α-cristobalite SiO2(101) with 4.9 single silanols per nm², band of the antisymmetric Si-H stretch of SiH2 bonded to I and O (one mode per cell) at the reacting site after the step O-H* + SiH2I2 → O-SiH2I* + HI, 1.6 nm² cell by PBEsol (remark: such values missed their lab check in r2SCAN+rVV10; the product may have lower forms) -> harmonic wavenumber 2203 cm-1
α-gallium nitride, Ca–P complex (Ca_Ga–P_N), charge +1, C1 symmetry, local vibrational mode: the highest of 3, in a phonon gap by HSE06 at r2SCAN's lattice (remark: its lab check passed, but had no case like this) -> harmonic wavenumber 498 cm-1
hydroxyl-terminated α-Al2O3(0001) (15.3 μ-OH/nm²), band of the symmetric C-H stretch of CH3 bonded to Si (3 modes per cell) at the reacting site after the step O-H* + SiMe3Cl → O-SiMe3* + HCl, 1.4 nm² cell by PBEsol (remark: such values missed their lab check in r2SCAN+rVV10; the product may have lower forms) -> harmonic wavenumber (intensity-weighted mean) 2938 cm-1
β-Si3N4(0001) surface terminated with 6.0 NH2 and 6.0 NH per nm², band of the rock of CH3 bonded to N (the 2nd highest in wavenumber of 4 such; one mode per cell) at the reacting site after the step N-H* + SiMe3(NMe2) → N-SiMe2(NMe2)* + CH4, 1.5 nm² cell by r2SCAN+rVV10 (remark: such values missed their lab check in r2SCAN+rVV10; the product may have lower forms) -> harmonic wavenumber 1164 cm-1, harmonic wavenumber with D in place of H 932 cm-1